Simulation summary

Formula  Symmetry  System  Functional  Result  observed
In2Al5GaP6Sb2  Pm  -  r2SCAN  formation energy -0.46 eV atom⁻¹  -
monoclinic TaOI<sub>2</sub>  C2/m, #12  free-standing 2D crystal, 1 layer thick  HISS  effective mass of electrons 0.60 m0  -
zircon-type hafnium(IV) silicate  -  -  PBE0@PBE  calculated electronic band gap 8.19 eV  HfSiO4 (amorphous): band gap = 6.0 eV
cubic Ti<sub>4</sub>N  Pm-3m, #221  -  PBEsol  Poisson's ratio (Voigt–Reuss–Hill average) 0.275; isotropic aggregate V<sub>P</sub> 7.727 km/s; speed of sound (shear waves, polycrystal) 4.308 km/s; Debye temperature from elastic constants 592.7 K  -
trigonal tantalum diboride  P-3m1, #164  substitutional gallium on the tantalum site, 1 in every 18 substituted  LDA  average DOS within approximately ±0.4 eV of the Fermi level 0.320 states/eV per atom  -
monoclinic Pd<sub>4</sub>AgO<sub>8</sub>(110) slab  C2/m, #12  10.4 Å thick layer  r2SCAN+rVV10  average DOS within approximately ±0.2 eV of the Fermi level 0.559 states/eV per atom  -
monoclinic Al<sub>5</sub>N<sub>4</sub>As  Cm, #8  -  r2SCAN  average DOS within approximately ±0.4 eV of the Fermi level 0.093 states/eV per atom  -
monoclinic Cd<sub>2</sub>ZnTe<sub>3</sub>(100) slab  C2, #5  13.5 Å thick layer  GAM  valence band maximum below the vacuum level 5.18 eV  -